First-principles data

Crystal	Space group	Theory	Result
Cs2 K1 Np1 O4	P2/m	r²SCAN	spontaneous magnetization 0.14 T
Co1 Ru1 Te4	P2₁/c	r²SCAN	spontaneous magnetization 0.084 T; spin polarization P at the Fermi energy 90 %
I1 Mn1 Ni1 O6	C2/c	r²SCAN+U	spontaneous magnetization 0.72 T
C₁₆H₂₄Cl₄CuN₂	C2	r²SCAN+rVV10	spontaneous magnetization 0.024 T
Nb2 O14 Ti5	Cmmm	r²SCAN+U	spontaneous magnetization 0.051 T; spin polarization P at the Fermi energy 95 %
Ba1 Co1 Eu2 O5	Immm	r²SCAN+U	spontaneous magnetization 1.35 T; spin polarization P at the Fermi energy 100 %
Fe1 Zn5	Cm	r²SCAN	spontaneous magnetization 0.33 T; spin polarization P at the Fermi energy -33 %
Sc5Sb2	Cmcm	r²SCAN	spontaneous magnetization 0.030 T; spin polarization P at the Fermi energy 13 %
Co1 Fe1 Ga1 Ni1	F4̄3m	r²SCAN	spontaneous magnetization 1.34 T; spin polarization P at the Fermi energy -37 %
Na2Pt3O8	C2/m	r²SCAN	spontaneous magnetization 0.14 T
Ge2 V1	P6₂22	r²SCAN	spontaneous magnetization 0.11 T; spin polarization P at the Fermi energy 34 %
Ba2 Bi2 S1 Sc2	I4/mmm	r²SCAN+rVV10	spontaneous magnetization 0.067 T; spin polarization P at the Fermi energy 60 %
Cl6 Li1 Tl2 Yb1	P2₁/c	r²SCAN+rVV10	spontaneous magnetization 0.045 T
Mn4 Ta1 Zr1	R3m	r²SCAN	spontaneous magnetization 0.58 T; spin polarization P at the Fermi energy 21 %
Ga1 Sr5 Zn2	I4/mcm	r²SCAN	spontaneous magnetization 0.014 T; spin polarization P at the Fermi energy 33 %
O14 P5 Yb1	C2/c	r²SCAN	spontaneous magnetization 0.046 T